vdW-DF3-opt2 gives a phosphorus-for-arsenic substitution (PAs) in a sheet of InAsS<sub>3</sub> (1 in 4) (remark: doubtful: it includes the strain energy of another functional's geometry) a substitution energy of 0.19 eV.

HSE12s predicts that a neutral phosphorus monovacancy (VP) (4-fold site) in Ca<sub>2</sub>ScRh<sub>7</sub>P<sub>3</sub> (I-4m2) (26-atom cell) has a mean density of states in a window of roughly ±0.4 eV centred on E<sub>F</sub> of 0.492 states/eV per atom.

AM05 predicts that Ba2Rh3PdSb4 (C222) has a mean density of states in a window of roughly ±0.4 eV centred on E<sub>F</sub> of 0.656 states/eV per atom.

MACE-MPA-0 (machine-learned potential) predicts that RhCo5Ir3 (Imm2) has a bulk modulus B<sub>0</sub> of 248 GPa.

optB88-vdW gives an YHfN<sub>2</sub>(11-20) slab (R-3m) (9.8 Å film) (remark: doubtful: it includes the strain energy of another functional's geometry) a surface energy of 2.75 J m⁻².

DD-RSH-CAM gives Ga substituting for Mg in akimotoite (MgSiO3) (R-3) (1 in 14) a calculated largest gap near E<sub>F</sub> of 5.481 eV, a calculated energy gap between occupied and unoccupied states of 3.454 eV, a net magnetic moment of the simulation cell (spin only) of 1 μB and a maximum site-projected spin moment of 0.262 μB. Experimentally, undoped MgSiO3 (enstatite, Pbca) has a band gap of 8.8 eV (300 K, normal-incidence specular reflectance).

DFT-HSE06 predicts that neutral antisite tin on the germanium sublattice (SnGe) (site 7 of 9) in Sn<sub>5</sub>Ge<sub>9</sub>Si<sub>2</sub> (Cm) (48-atom cell) has a mean density of states in a window of roughly ±0.4 eV centred on E<sub>F</sub> of 0.049 states/eV per atom.

DFT-r2SCAN predicts that Mo2CoNi (I4/mmm) has a mean density of states in a window of roughly ±0.4 eV centred on E<sub>F</sub> of 0.703 states/eV per atom, a spin polarization near the Fermi level of 24.29 % and a maximum site-projected spin moment of 1.318 μB.

DFT-HSE06 gives O substituting for S in Cs2NbSBr5 (I4mm) (1 in 4) a calculated largest gap near E<sub>F</sub> of 2.432 eV and a calculated energy gap between occupied and unoccupied states of 2.432 eV.

DFT-r2SCAN gives a full-Heusler NbNi<sub>2</sub>Sn(110) slab (10.8 Å film) a work function Φ of 4.62 eV.

DFT-HSE06 predicts that a neutral antimony monovacancy (VSb) (site 2 of 2) in In<sub>3</sub>GaSb<sub>4</sub> (C2) (24-atom cell) has a mean density of states in a window of roughly ±0.4 eV centred on E<sub>F</sub> of 0.361 states/eV per atom.

DFT-HSE06 gives the (110) surface of NbMoGe4 (C2/m) (9.3 Å film) a calculated energy band gap of 0.00 eV.

DFT-PBEsol predicts that a neutral nitrogen monovacancy (VN) (site 4 of 6) in Sc<sub>3</sub>AlN<sub>4</sub> (P2/m) (32-atom cell) has a calculated energy gap between occupied and unoccupied states of 0.000 eV.

PET-OMat-S (machine-learned potential) gives CuIn<sub>5</sub> (I4/mcm) (remark: without LO-TO splitting) a highest phonon wavenumber at q = 0 (without LO–TO splitting) of 125 1/cm.

DFT-HSE06 gives a Mn<sub>2</sub>Co<sub>3</sub>Al(010) slab (Cmmm) (5.9 Å film) (remark: doubtful) a work function Φ of 4.03 eV.

PET-OMat-S (machine-learned potential) gives ZnWSe<sub>4</sub> (Pnc2) a polycrystalline shear modulus in the Voigt-Reuss-Hill approximation of 25.17 GPa, a Hill-averaged Young's modulus of 65.38 GPa, a ν (Hill average) of 0.298, a longitudinal sound velocity v<sub>l</sub> (polycrystalline) of 3.518 km/s, a S-wave velocity of the polycrystalline material of 1.885 km/s and a Debye temperature from elastic wave velocities of 223.4 K.

DFT-r2SCAN predicts that V substituting for Cd in MgCdHgTe3 (P-4m2) (1 in 4) has a lattice constant a of 4.636 Å, a c-axis length of 19.29 Å, a ⟨d<sub>NN</sub>⟩ (dopant site, 4-fold coordination) of 2.743 Å and a per-atom volume change ΔV/V<sub>0</sub> of -0.851 %.

PBEsol+DMFT gives ZrMn6AlSn5 (P-6m2) a largest long-lived d-shell local moment in the paramagnetic state of 2.222 μB and a maximum short-time (τ = 0) d-shell moment of 2.796 μB.

r2SCAN+SOC predicts that Bi substituting for Ti in ZrTiSe4 (P2/m) (1 in 4) has a mean density of states in a window of roughly ±0.4 eV centred on E<sub>F</sub> of 0.258 states/eV per atom.

optPBE-vdW gives a Ti<sub>4</sub>CuZn(110) slab (P4/mmm) (4.1 Å film) a mean density of states in a window of roughly ±0.2 eV centred on E<sub>F</sub> of 1.544 states/eV per atom.

r2SCAN+D3(BJ) gives an iron-for-tellurium substitution (FeTe) in hexagonal GaTe (1 in 16) a lattice constant a of 4.047 Å, a c-axis length of 16.57 Å, a ⟨d<sub>NN</sub>⟩ (dopant site, 3-fold coordination) of 2.564 Å and a per-atom volume change ΔV/V<sub>0</sub> of -3.548 %.

DFT-PBEsol gives a copper-for-silver substitution (CuAg) (site 2 of 4) in AgAl (Fmm2) (1 in 12) (remark: doubtful: it relaxed to a cell whose proportions differ from the given one's by over 8%) a mean density of states in a window of roughly ±0.4 eV centred on E<sub>F</sub> of 0.352 states/eV per atom.

PET-OMat-S (machine-learned potential) predicts that the (10-10) surface of Pt2PdSn6 (P-3m1) (7.9 Å film) has a surface energy of 0.60 J m⁻².

DFT-r2SCAN gives Sc<sub>2</sub>InN<sub>3</sub> (P4/nmm) a calculated energy band gap of 0.65 eV.